A (111) film of La6In2N (around 12 Å in thickness, indices relative to the ordered structure's axes, outermost In exchanged for Ga) was studied in HSE06, where its computed Eg equals 0.00 eV.

orthorhombic HfCoSi3 (Cmmm) was studied in vdW-DF-cx, where its computed Eg equals 0.00 eV.

Within HSE12s, the (10-10) surface plane of hexagonal Sc3PtZn3Si2 (P-62m) (slab thickness = 16.9 Å) is found to have a computed Eg of 0.00 eV.

orthorhombic BaPd2Al5 (Immm) was studied in HSEsol, where its computed Eg equals 0.00 eV.

Within HISS, the (101) surface plane of tetragonal Sc3PtNi2 (P4/mmm) (slab thickness = 12.0 Å) is found to have a computed Eg of 0.00 eV.

Within HSE12, orthorhombic Na4LiI5 (Immm) is found to have a computed Eg of 5.00 eV.

Within HSE06, K2PbMo2O8 (R-3m) is found to have a computed Eg of 4.64 eV.

Within HSE06, the (11-20) surface of La2PtSe (P63/mmc) (4.1 Å film) is found to have a computed Eg of 0.36 eV.